LAK on r²SCAN geometries predicts that a Ga atom (neighbours O at 1.86, 1.91 and 1.96 Å; H at 2.02 Å; nearest metal Zn at 2.75 Å; 1.68 Å from the defect) with the most spin in its sphere at an O vacancy holding one H (charge 0; as H on metal; the missing O was bonded to 2 Ga and 2 Zn; nearest metals Ga at 1.7 Å, Ga at 1.9 Å, Zn at 2.2 Å, Zn at 2.4 Å and Zn at 3.5 Å) in amorphous Ga-Zn-O with Ga:Zn = 1:1 (remark: not checked against measurements; a learned potential made the glass; the isotropic part lacks core polarization; this form is never the stable one in HSE06) has a Fermi contact term of the ⁶⁹Ga nucleus of 2198 MHz, a principal ⁶⁹Ga hyperfine coupling constant of smallest magnitude of 2129 MHz, a ⁶⁹Ga HFC tensor principal value of intermediate magnitude of 2133 MHz and a largest-magnitude principal value of the ⁶⁹Ga hyperfine tensor of 2333 MHz.
r²SCAN+rVV10 predicts that a surface O atom (bonded to H and Si, and to Fe of the adsorbate; level with the adsorbate-free surface's top heavy atom) beside the adsorbed product of the step O-Fe(C5H5)* + O3 → O-Fe(C5H5O3)* (earlier: FeCp2 binds at O-H and loses Cp as CpH) on α-cristobalite SiO2(101) with 4.9 single silanols per nm² (coverage 0.61 per nm²) (remark: the product may have lower forms) has an O-H bond distance of 0.97 Å, an O-Si bond distance of 1.67 Å and a substrate–adsorbate bond distance d(O–Fe) of 2.18 Å.
HSE06 hybrid DFT predicts that Li at the Al position paired with Ga at the Al position in aluminium nitride (AlN) (charge +1, spin 3/2, about Cs symmetry, nucleus: Al with 4 N at 1.87 to 1.90 Å, 1.9 Å from the atom with the most spin, mean of 2 alike) (remark: the isotropic part lacks core polarization) has a ²⁷Al isotropic hyperfine coupling constant of -9.07 MHz and a ²⁷Al anisotropic hyperfine constant b (A∥ = a + 2b) of 0.40 MHz.
r2SCAN meta-GGA predicts that N on Si's site with added H near the interface of pseudomorphic Si0.75Ge0.25 on Si(001) (3.1 Å into the Si0.75Ge0.25 from interface 1) (remark: one site in one model; not checked against measurements) has a passivation reaction energy relative to H$_2$ molecules, with the Fermi level at Si$_{0.75}$Ge$_{0.25}$ midgap (negative if exothermic) of -0.62 eV.
HSE06 hybrid DFT gives S at a substitutional site paired with Au at a substitutional site in elemental silicon (Si) (charge 0, spin 1/2, about Cs symmetry, nucleus: Si with 3 Si at 2.32 to 2.36 Å and 1 Au at 2.38 Å, 2.38 Å from the atom with the most spin, mean of 2 alike) a Voronoi spin population of the atom of 0.187 electrons, a PAW-sphere s spin population of the atom of 0.013 electrons, a p-orbital spin population in the atom's PAW sphere of 0.068 electrons and a d-orbital spin population in the atom's PAW sphere of 0.001 electrons.
r2SCAN meta-GGA gives Y at the Ge position paired with Al at the Ge position in alpha-quartz germanium(IV) oxide [#152] (charge 0) (remark: such values missed their lab check) a defect-induced change in the 1s binding energy of one oxygen atom 3.1 Å from the center of the defect (initial-state model, relative to the perfect crystal) of -0.12 eV, a defect-induced change in the 1s binding energy of one oxygen atom 3.2 Å from the center of the defect (initial-state model, relative to the perfect crystal) of -0.94 eV, an initial-state O 1s core-level binding-energy shift relative to the perfect crystal (single atom 3.8 Å from the defect center, lower value of the 2 inequivalent sites at that distance) of -0.92 eV, an O 1s BE shift vs. defect-free bulk in the initial-state approximation (single atom 3.8 Å from the defect centre, higher-valued of 2 environments at this distance) of 0.08 eV, an initial-state O 1s core-level binding-energy shift relative to the perfect crystal (single atom 3.9 Å from the defect center, lower value of the 2 inequivalent sites at that distance) of 0.31 eV and an O 1s BE shift vs. defect-free bulk in the initial-state approximation (single atom 3.9 Å from the defect centre, higher-valued of 2 environments at this distance) of 0.61 eV.
HSE06+D3(BJ) gives interstitial H near the interface of amorphous HfO2 on monolayer MoS2 (0.4 Å into the monolayer MoS2 from interface 2, bonded to 1 O at charge +1, bonded to 1 Hf at charge -1) (remark: one site in one model; a metastable level; this method missed its lab check) a (0/-1) charge transition level above the VBM of monolayer MoS$_2$ of 1.76 eV, a depth of the (0/-1) trap level below the conduction band edge of monolayer MoS$_2$ of 0.36 eV, a (0/-1) charge transition level above the a-HfO$_2$ VBM of 2.67 eV and a (0/-1) charge transition level below the CBM of amorphous HfO$_2$ of 2.88 eV.
PBEsol on HSE06 geometries predicts that Si at the B position paired with Mg at the B position in boron nitride (BN) [#216] (charge +1, spin 1/2, about Cs symmetry, nucleus: Mg with 4 N at 1.82 to 1.85 Å, part of the defect, 1.84 Å from the atom with the most spin) has a C$_Q$(²⁵Mg) of 7.75 MHz and a Voronoi spin population of the atom of 0.023 electrons.
PBEsol on HSE06 geometries predicts that Sc at the Hf position paired with Mg at the Hf position in monoclinic hafnium(IV) oxide (charge 0, spin 1/2, about C1 symmetry, nucleus: O with 1 O at 1.33 Å, 1 Sc at 2.28 Å, 1 Hf at 2.30 Å and 1 Mg at 2.44 Å, with the most spin) (remark: the sign means little, as η is near 1) has an oxygen-17 quadrupole coupling constant (QCC) of -14.0 MHz.
HSE06 hybrid DFT predicts that N at the O position in tetragonal lead(II) titanate (on the 2c site with 2 Ti neighbours at a mean 1.97 Å) has a nearest-neighbour distance d$_{NN}$ of N (neighbour: O), charge +5 of 1.23 Å and a N displacement from the ideal lattice site, charge state +5 of 2.01 Å.
rev-vdW-DF2 predicts that AlH2(acac) adsorbed on Al/Cu-terminated η2-CuAl(001) (axes b < c < a) (acac: acetylacetonate) has a smallest bond length between Al of the adsorbate and Cu of the surface of 2.77 Å, a shortest adsorbate-surface Al-Al bond length of 2.80 Å, a smallest bond length between O of the adsorbate and Al of the surface of 1.81 Å, a smallest bond length between C of the adsorbate and Al of the surface of 2.17 Å, a smallest bond length between H of the adsorbate and Al of the surface of 1.66 Å and a max. C-C bond length (adsorbate) of 1.52 Å.
r2SCAN meta-GGA predicts that an O atom (bonded to 3 In; 3.74 Å from the defect) at interstitial H (charge +1; as a hydroxyl; nearest metals In at 2.3 Å, Ga at 2.4 Å, Ga at 2.7 Å, In at 3.0 Å and In at 3.2 Å) in amorphous In-Ga-O with In:Ga = 2:1 (remark: such values missed their lab check; a learned potential made the glass) has an oxygen-17 quadrupolar coupling C_Q of 4.87 MHz and a η (EFG) of 0.15.